Computed values

| Formula | Space group | System | Method | Mean LTC at 300 K (phonon Boltzmann equation, machine-learned force field) [W m-1 K-1] | Maximum directional lattice thermal conductivity κ_lat at T = 300 K (BTE with MLIP force constants) [W m-1 K-1] | Lattice contribution to the thermal conductivity at 300 K, minimized over direction (Boltzmann equation, ML interatomic potential) [W m-1 K-1] | MLIP-based Boltzmann-transport lattice thermal conductivity anisotropy (highest/lowest direction) at 300 K | MLIP-BTE average κ_lat at 300 K with no isotope scattering [W m-1 K-1] | Mean frequency-normalised phonon linewidth at 300 K from MLIP-based Boltzmann transport [%] |
|---|---|---|---|---|---|---|---|---|---|
| Li₂CuInP₂ | P-4m2 | temperature: 300 | Boltzmann equation in PET-MAD, on a structure that the potential relaxed and DFT didn't | 3.30 | 3.64 | 2.62 | 1.39 | 3.33 | 5.21 |
| ZnAlON | R3m | temperature: 300, grain: 20 | Boltzmann equation in PET-MAD, on a structure that the potential relaxed and DFT didn't | 56.01 | 60.61 | 46.82 | 1.29 | 61.78 | 0.52 |
| Hg₂SnP₂Se | I-4m2 | temperature: 300 | Boltzmann equation in PET-MAD, on a structure that the potential relaxed and DFT didn't | 2.30 | 2.79 | 1.32 | 2.11 | 2.34 | 2.81 |
| PbCu₂O₂ | I4₁/acd | temperature: 300 | Boltzmann equation in PET-MAD, on a structure that the potential relaxed and DFT didn't | 0.67 | 0.73 | 0.56 | 1.31 | 0.67 | 6.17 |